Simulation summary

wurtzite SiGe (P63mc) by DFT-PBEsol (remark: doubtful) -> energy relative to the I-4m2 phase -185.0 meV atom⁻¹
SiIn (F-43m) by PET-MAD-S 1.6 (machine-learned potential) -> energy relative to the I-4m2 phase 41.70 meV atom⁻¹